DFT results

r2SCAN + transition-state theory with a kT/h prefactor predicts that a regular O atom near the interface of HfO2/SiO2 on Si(001) (1.0 Å into the amorphous SiO2 from interface 1, the upper (001) face of Si against SiO2, total charge +1, reaction: H in a bond of the channel → H on the interface's O) (remark: one path at one site in one model; the reactants have a lower arrangement; not checked against measurements) has a log10 of the ZPE-corrected forward rate constant in s⁻¹ at 125 °C of -1.8 and a log10 of the ZPE-corrected forward rate constant in s⁻¹ at 400 °C of 4.5.
DFT-HSE06 gives a missing Ge atom (VGe) in hexagonal germanium oxide (charge -1, spin 1/2, about C1 symmetry, nucleus: Ge with 4 O at 1.74 to 1.77 Å, 1.77 Å from the atom with the most spin) (remark: this charge is never the stable one; the isotropic part lacks core polarization) a ⁷³Ge Fermi contact hyperfine interaction of 26.2 MHz and a uniaxial part (A∥ − A_iso)/2 of the Ge-73 hyperfine tensor of -0.57 MHz.
PBEsol (partly with r2SCAN force constants) + T-matrix and Boltzmann transport predicts that an Y dopant on a Ga site (YGa) in corundum-type gallia (charge q = 0, n_def = 1×10²⁰ cm⁻³) (remark: the same calculation in r2SCAN missed its lab check) has a mean phonon scattering rate at 1.5 THz due solely to defect-induced IFC changes of 0.98 ns⁻¹, a mean phonon scattering rate at 2 THz due solely to defect-induced IFC changes of 3.8 ns⁻¹, a mean phonon scattering rate at 3 THz due solely to defect-induced IFC changes of 53 ns⁻¹, a mean phonon scattering rate at 4 THz due solely to defect-induced IFC changes of 66 ns⁻¹, a mean phonon scattering rate at 6 THz due solely to defect-induced IFC changes of 29 ns⁻¹ and a mean phonon scattering rate at 8 THz due solely to defect-induced IFC changes of 90 ns⁻¹.
transition-state theory on r2SCAN-D4//PBE0-D3(BJ) gives the gas-phase reaction TiCp2Cl2 + HF → TiCp2FCl + HCl (remark: not checked against measurements; the barrier from the reactants' complex may be much higher) a log10 k_eff (s⁻¹) per molecule at 100 Pa co-reactant pressure and 200 °C of -1.8, a log10 k_eff (s⁻¹) per molecule at 100 Pa co-reactant pressure and 300 °C of -1.1 and a log10 k_eff (s⁻¹) per molecule at 100 Pa co-reactant pressure and 400 °C of -0.5.
DFT-r2SCAN predicts that a Ga atom (bonded to 5 O; 2.49 Å from the defect) at an O vacancy holding one H (charge +1; as H on metal; the missing O was bonded to 1 In, 1 Ga and 2 Zn; nearest metals Zn at 1.6 Å, In at 2.0 Å, Ga at 2.5 Å, Zn at 3.1 Å and Zn at 3.3 Å) in amorphous In-Ga-Zn oxide (In:Ga:Zn = 1:1:2) (remark: not checked against measurements; a learned potential made the glass; includes a lasting rearrangement of the glass; without the cell's charged background, about 0.2 eV higher per unit of positive charge; with the core hole its sign may differ) has an initial-state ΔBE(Ga 1s) vs. the Ga mean in the defect-free film of 0.23 eV and a change in the atom's initial-state Ga 1s binding energy on introducing the defect of 0.60 eV.
HSE06-D3(BJ)//r2SCAN+rVV10 gives the reaction O-H* + Mo(NtBu)2(NMe2)2 → O-Mo(NtBu)(NHtBu)(NMe2)2* (addition across a double bond) on α-cristobalite SiO2(101) with single silanols (one OH per surface Si) at 4.9 per nm² (A = 1.63 nm² per surface cell) (remark: not checked against measurements) a pre-reaction adsorption energy, negative when bound of -1.22 eV, an energy of reaction, from isolated reactants to product of -1.30 eV and a reaction energy for the lowest-energy site found, from separated reactants to product of -1.47 eV.
RPBE//rev-vdW-DF2 gives chlorine transfer from adsorbed Al(N(CH3)2)Cl to the Al-terminated Al3Ti(110) surface leaving adsorbed Al(N(CH3)2) (remark: the top lies below the separated reactants or products) an activation energy from the adsorbed reactant of 0.85 eV.
one-shot HSE06 on r2SCAN+rVV10 orbitals and geometries gives a free-standing (110) film of 4 cation layers cut from tetragonal (P42/nmc) HfO2 (indexed on a 3.6 × 3.6 × 5.2 Å cell, with 2 H2O taken up on each face per 26 Å² cell) (remark: not checked against measurements) an energy with respect to the bulk monoclinic (P21/c) phase and isolated H2O at 0 K of 99.9 meV per cation and a parent-crystal ΔE vs. bulk monoclinic (P21/c) of 155.5 meV per cation.
rev-vdW-DF2 gives C2H2* → CHC* + H* on Al/Rh-terminated RhAl(110) a length of the breaking C-H bond in the transition state of 1.58 angstrom, an absolute value of the transition-state imaginary frequency, frozen slab of 865 cm^-1, a transition-state net Bader charge of the adsorbate of -0.70 e and a ΔZPE‡ (forward) of -0.19 eV.
PBE0-D3(BJ)//ωB97X-D3(BJ) gives the gas-phase dissociative ionization e⁻ + LuMe2 → LuMe⁺ + CH3 + 2 e⁻ (remark: not checked against measurements) a 0 K thermochemical limit for the reaction of 8.57 eV.
scalar-relativistic r2SCAN predicts that the Be + Ge system (two neutral atoms in free space) (for the lowest state found, signed by the polarity of the germanium end) has a permanent dipole moment (PDM) at R = 0.35 Å of -1.01 D, a permanent dipole moment (PDM) at R = 0.4 Å of -1.29 D, a permanent dipole moment (PDM) at R = 0.45 Å of -1.49 D, a permanent dipole moment (PDM) at R = 0.5 Å of -1.37 D, a permanent dipole moment (PDM) at R = 0.6 Å of -0.76 D and a permanent dipole moment (PDM) at R = 0.7 Å of -0.49 D.
PBE0-D3(BJ)//ωB97X-D3(BJ) gives gaseous SnF4(NMe3) (name: tetrafluoro(trimethylamine)tin) (remark: not checked against measurements) an IE_v of 11.18 eV, an adiabatic ionization potential (cation consists of loosely bound fragments) of 8.75 eV, a vertical EA of 0.19 eV, an adiabatic electron affinity E_ea of 1.45 eV and a vertical detachment energy of the anion of 2.89 eV.
RPBE//rev-vdW-DF2 predicts that the elementary step C2H2* + * → CHC* + H* on θ-CuAl2(001) with Al termination has an activation energy from the adsorbed reactant of 1.61 eV and a transition-state energy relative to the gas-phase reactant of -0.12 eV.
HSE06-D3//r2SCAN+rVV10 predicts that H2S on fluorinated cubic bixbyite Y2O3(111) at 9.3 F nm⁻² (molecular adsorption, coverage 0.52 nm⁻²) (remark: not checked against measurements; one of several forms of this termination; at best metastable, as a reacted form is lower in r2SCAN+rVV10) has an E_ads (negative for stable adsorption) of -0.56 eV.
vdW-DF2 gives SiH2(NHtBu)2 adsorbed on bare cubic TaN(100), distorted (coverage 0.65 per nm², intact) (remark: the same calculation in r2SCAN+rVV10 missed its lab check; the thin slab distorts; the surface is metastable, as it has a lower form) an E_ads (negative for stable adsorption) of -1.60 eV.
rev-vdW-DF2//r2SCAN+rVV10 predicts that the reaction Zn* + F* + Zn(C2H5)2(g) → Zn(C2H5)* + ZnF(C2H5)(g) at a top Zn atom (originally bonded to 5 F) on (110)-oriented ZnF2 surface (surface area of 1.65 nm² per cell) (remark: not checked against measurements; a state may be metastable) has a reaction energy for uptake of the ligand of 0.72 eV.